Simulation summary

the gas-phase dissociative electron attachment e⁻ + POI → PO + I⁻ was studied in B2GP-PLYP-D3(BJ)//ωB97X-D3(BJ) (remark: not checked against measurements), where its thermodynamic threshold energy at 0 K equals -0.63 eV.

the gas-phase dissociative ionization e⁻ + nPrCHO → CH3CH2CH2CO + H⁺ + 2 e⁻ (parent molecule: butanal) was studied in ωB97M-V//ωB97X-D3(BJ), where its thermodynamic threshold energy at 0 K equals 17.20 eV.

the gas-phase dissociative electron attachment e⁻ + α-terpinene → C9H13 (SMILES C[CH]C1=CC=C(C)CC1) + CH3⁻ (parent molecule: 1-isopropyl-4-methyl-1,3-cyclohexadiene) was studied in B2GP-PLYP-D3(BJ)//ωB97X-D3(BJ) (remark: not checked against measurements; spin-contaminated), where its thermodynamic threshold energy at 0 K equals 2.88 eV.

Within ωB97M-V//ωB97X-D3(BJ), the reaction RuH(PF₃)(g) + e⁻ → RuH⁺(g) + PF₃⁻(g) + e⁻ (remark: not checked against measurements; a ground state's spin is unsure) is found to have a thermodynamic threshold energy at 0 K of 10.52 eV.

Within CCSD(T)//ωB97X-D3(BJ), the reaction SeO₂F₂(g) + e⁻ → SeOF₂⁺(g) + O(g) + 2e⁻ (remark: not checked against measurements) is found to have a thermodynamic threshold energy at 0 K of 14.19 eV.

the gas-phase dissociative electron attachment e⁻ + AlH3(SMe2) → AlH3⁻ + Me2S was studied in PBE0-D3(BJ)//ωB97X-D3(BJ) (remark: not checked against measurements), where its thermodynamic threshold energy at 0 K equals 0.48 eV.

the gas-phase ion-pair formation e⁻ + AlH2(OEt) → AlH(OEt)⁺ + H⁻ + e⁻ was studied in r²SCAN-D4//ωB97X-D3(BJ) (remark: not checked against measurements), where its thermodynamic threshold energy at 0 K equals 9.63 eV.

the gas-phase dissociative ionization e⁻ + SiH(NsBu2) → SiH⁺ + NsBu2 + 2 e⁻ was studied in r²SCAN-D4//ωB97X-D3(BJ) (remark: not checked against measurements), where its thermodynamic threshold energy at 0 K equals 11.94 eV.

the electron-induced loss of a singly charged bromine cation from gas-phase CrO₂Br leaving neutral CrO₂ and 2 free electrons was studied in r²SCAN-D4//ωB97X-D3(BJ) (remark: not checked against measurements), where its thermodynamic threshold energy at 0 K equals 15.31 eV.

Within PBE0-D3(BJ)//ωB97X-D3(BJ), the gas-phase dissociative ionization e⁻ + Ti(SMe)4 → Ti(SMe)3⁺ + SMe + 2 e⁻ (remark: not checked against measurements) is found to have a thermodynamic threshold energy at 0 K of 9.87 eV.

dissociative electron ionization of gaseous SnH₃ to a weakly bound SnH₂⁺ complex plus H and 2e⁻ was studied in B2GP-PLYP-D3(BJ)//ωB97X-D3(BJ) (remark: not checked against measurements), where its thermodynamic threshold energy at 0 K equals 9.56 eV.

Within CCSD(T)//ωB97X-D3(BJ), the gas-phase dissociative ionization e⁻ + GaCl(OMe) → Ga(OMe) + Cl⁺ + 2 e⁻ (remark: not checked against measurements) is found to have a thermodynamic threshold energy at 0 K of 14.97 eV.

the gas-phase dissociative ionization e⁻ + BCl2(OEt) → BCl(OEt)⁺ + Cl + 2 e⁻ was studied in CCSD(T)//ωB97X-D3(BJ) (remark: not checked against measurements), where its thermodynamic threshold energy at 0 K equals 11.55 eV.

the gas-phase dissociative electron attachment e⁻ + 4-CF3C6H4NH2 → C7H4F3 (SMILES FC(F)(F)c1cc[c]cc1) + NH2⁻ (parent molecule: 4-(trifluoromethyl)aniline) was studied in r²SCAN-D4//ωB97X-D3(BJ) (remark: not checked against measurements), where its thermodynamic threshold energy at 0 K equals 3.75 eV.

the gas-phase electron-impact dissociative ionization e + AlCl(OH) → AlCl⁺ + OH + 2e was studied in PBE0-D3(BJ)//ωB97X-D3(BJ) (remark: not checked against measurements), where its thermodynamic threshold energy at 0 K equals 12.53 eV.

Within CCSD(T)//ωB97X-D3(BJ), the gas-phase dissociative ionization e⁻ + IrCl3(NH2) → IrCl2(NH2)⁺ + Cl + 2 e⁻ (remark: not checked against measurements) is found to have a thermodynamic threshold energy at 0 K of 10.94 eV.

the O-loss channel forming TeBr⁻ in DEA to gaseous TeOBr was studied in ωB97M-V//ωB97X-D3(BJ) (remark: not checked against measurements), where its thermodynamic threshold energy at 0 K equals 1.06 eV.

Within ωB97M-V//ωB97X-D3(BJ), the gas-phase electron-impact dissociative ionization e + CrO₂Cl(NH₂) → CrO₂Cl⁺ + NH₂ + 2e (remark: not checked against measurements) is found to have a thermodynamic threshold energy at 0 K of 13.52 eV.

Within CCSD(T)//ωB97X-D3(BJ), dissociative electron capture by gaseous InF₃ to give InF₂ + F⁻ (remark: not checked against measurements) is found to have a thermodynamic threshold energy at 0 K of 1.09 eV.

the gas-phase dissociative ionization e⁻ + SiMe(OEt) → SiMe⁺ + OEt + 2 e⁻ was studied in r²SCAN-D4//ωB97X-D3(BJ) (remark: not checked against measurements; a structure keeps a stray imaginary mode), where its thermodynamic threshold energy at 0 K equals 11.61 eV.

the gas-phase dissociative ionization e⁻ + HNMe2 → CH2NHMe⁺ + H + 2 e⁻ (parent molecule: dimethylamine) was studied in B2GP-PLYP-D3(BJ)//ωB97X-D3(BJ) (remark: this method's mean absolute error is over its lab check's limit), where its thermodynamic threshold energy at 0 K equals 9.60 eV.

the gas-phase dissociative electron attachment e⁻ + Li(MeCp) → Li + MeCp⁻ was studied in ωB97M-V//ωB97X-D3(BJ) (remark: not checked against measurements), where its thermodynamic threshold energy at 0 K equals 1.93 eV.

Within r²SCAN-D4//ωB97X-D3(BJ), the polar dissociation of an isolated ScCl₃(C₂H₄) molecule to ScCl₂(C₂H₄)⁺ and Cl⁻ by electron impact (remark: not checked against measurements) is found to have a thermodynamic threshold energy at 0 K of 8.06 eV.

Within r²SCAN-D4//ωB97X-D3(BJ), the polar dissociation of an isolated TeO₂(OH) molecule to TeO(OH)⁺ and O⁻ by electron impact (remark: not checked against measurements) is found to have a thermodynamic threshold energy at 0 K of 9.96 eV.

Within PBE0-D3(BJ)//ωB97X-D3(BJ), the gas-phase dissociative electron attachment e⁻ + Si(NHSiMe3) → Si + NHSiMe3⁻ (remark: not checked against measurements) is found to have a thermodynamic threshold energy at 0 K of 2.91 eV.

Within r²SCAN-D4//ωB97X-D3(BJ), the gas-phase dissociative ionization e⁻ + HfCpMe → HfCp + CH3⁺ + 2 e⁻ (remark: not checked against measurements) is found to have a thermodynamic threshold energy at 0 K of 13.15 eV.

the gas-phase dissociative ionization e⁻ + LaCl2(NHMe) → LaCl(NHMe) + Cl⁺ + 2 e⁻ was studied in ωB97M-V//ωB97X-D3(BJ) (remark: not checked against measurements), where its thermodynamic threshold energy at 0 K equals 18.49 eV.

the gas-phase dissociative ionization e⁻ + InMe2(OMe) → InMe(OMe)⁺ + CH3 + 2 e⁻ was studied in PBE0-D3(BJ)//ωB97X-D3(BJ) (remark: not checked against measurements), where its thermodynamic threshold energy at 0 K equals 9.11 eV.

the gas-phase dissociative electron attachment e⁻ + BMe2(OAc) → BMe(OAc) + CH3⁻ was studied in ωB97M-V//ωB97X-D3(BJ) (remark: not checked against measurements), where its thermodynamic threshold energy at 0 K equals 3.49 eV.

Within PBE0-D3(BJ)//ωB97X-D3(BJ), the gas-phase dissociative ionization e⁻ + SiHMe(OEt) → SiHMe + OEt⁺ (rearranged) + 2 e⁻ (remark: not checked against measurements) is found to have a thermodynamic threshold energy at 0 K of 10.14 eV.

the gas-phase ion-pair formation e⁻ + SiCl2(NCO) → SiCl2⁺ + NCO⁻ + e⁻ was studied in PBE0-D3(BJ)//ωB97X-D3(BJ) (remark: not checked against measurements), where its thermodynamic threshold energy at 0 K equals 9.35 eV.

Within PBE0-D3(BJ)//ωB97X-D3(BJ), the electron-induced loss of a singly charged oxygen cation from gas-phase OCH₂CF₃ leaving neutral CF₃CH₂ and 2 free electrons (parent molecule: 2,2,2-trifluoroethoxyl radical) (remark: not checked against measurements) is found to have a thermodynamic threshold energy at 0 K of 17.74 eV.